DFT (r2SCAN) predicts that Zr6P2O (C2/m) has a density of 6.49 g/cm³, an energy above competing phases of 24 meV/atom, a cohesive energy of 6.29 eV/atom and a states at Fermi level of 0.52 per eV per atom.
DFT (r2SCAN) predicts that interstitial H in Zn3N2 (Ia-3) has a volume that one added H atom takes up of 10.9 Å³ and a change of the cell's net moment with one H atom added of 0.00 μB.
G₀W₀@r2SCAN gives Ga2TeS2 (I4_1md) (gap: G0W0) a calculated least direct gap by G0W0, before the exciton of 3.65 eV.
r2SCAN+rVV10 gives HfCo3B2 (P6/mmm) a density of 10.47 g/cm³, an energy above competing phases of 44 meV/atom, a cohesive energy of 6.21 eV/atom and a states at Fermi level of 0.32 per eV per atom.
DFT (PBEsol) gives TiNb2 (Cmcm) a volume of 17.1 Å³/atom.
a hydrogen-like model (on r2SCAN's band mass) gives substitutional As on the Se site in CuAl5Se8 (F-43m) (remark: a hydrogen-like estimate) a defect's deepest level, from the nearer band edge of 0.08 eV and a dopant acceptor level above the valence-band top of 0.08 eV.
DFT (r2SCAN) gives NdRh3Sb2(201) (C2/m) a surface energy of 1.40 J/m2.
RPBE predicts that the (10-1) surface of CuNiSe2 (P-1) (no spin) has a work function of 5.17 eV.
the study of a defect in HSE06 (with r2SCAN's lattice and size correction) gives substitutional W on the Zr site in ordered Hf0.5Zr0.5O2 (P-1) a defect's donor level by HSE06, below the conduction-band bottom of 2.09 eV, a defect's acceptor level by HSE06, above the valence-band top of 5.10 eV and a defect's deepest level by HSE06, from the nearer band edge of 2.65 eV.
DFT (r2SCAN) gives wolframite-type NiMoO4 (P2/c) a bulk modulus of 168 GPa.
DFT (r2SCAN) predicts that Heusler Co2TiSn (Fm-3m) has an energy of the cheapest swap of two unlike atoms of 2.23 eV.
DFT (r2SCAN) predicts that CsY2CuS4 (Cmcm) has a net moment of 0.00 μB/atom.
DFT (r2SCAN) predicts that BaCu6As2 (P4/mmm) has an energy of formation of -0.33 eV/atom.
DFT (r2SCAN) gives Ba8PtO2 (C2/m) a net moment of 0.08 μB/atom.
hybrid DFT (HSE06) predicts that KNaGeO3 (Pna2_1) has a calculated band gap of 4.97 eV.
DFT (r2SCAN) predicts that ordered Pd2Ge0.5Si0.5 (Pnma) has an energy of the cheapest swap of two unlike atoms of 0.25 eV.
the study of doping limits (r2SCAN+rVV10, against HSE06's band edges) gives GeP (P63/mmc) a p-type doping limit above the valence-band top of -0.74 eV and a n-type doping limit below the conduction-band bottom of -0.47 eV.
r2SCAN+rVV10 gives Zr5In4Al (P4/mmm) an energy of formation of -0.46 eV/atom.
DFT (r2SCAN) predicts that ZnAl2GeN4 (Pc) has an energy of formation of -0.98 eV/atom.
DFT (PBEsol) gives Ni16Ti7SbO32 (P-43m) a largest atomic moment of 1.47 μB, a magnetisation of 0.00 T and a lead of parallel spins over the best other order of -12 meV per magnetic atom.
r2SCAN+U gives Nd8BiCr7O24 (P-1) a bulk modulus of 183 GPa.
DFT (PBEsol) gives Y4Al2N (I4/mmm) (remark: with most of the surface rearranged) an elongation of the equilibrium shape of 1.
DFT (r2SCAN) gives Ti4TaMo(20-1) (C2/m) a surface energy of 2.12 J/m2.
r2SCAN+rVV10 gives the (110) surface of La6GaSi2 (Immm) a surface energy of 1.01 J/m2.